Simulation summary

We ran DFT (PBE) on a 2D sheet of bismuth telluride (Bi2Te3) (ε_biax = +2% in plane) and found that its lowest optical phonon at the zone centre (negative if imaginary) is 37.09 cm⁻¹. We ran SCC-DFTB (tight binding) on monoclinic Ag (#12) (+2.4% (001) biaxial strain) and found that its density of states within about 0.2 eV of the Fermi level is 0.339 states/eV per atom, its mean Fermi velocity is 11.64 10⁵ m/s, its energy relative to the unstrained cell is 1.610 meV/atom and its mean in-plane stress, positive in tension is 0.526 GPa.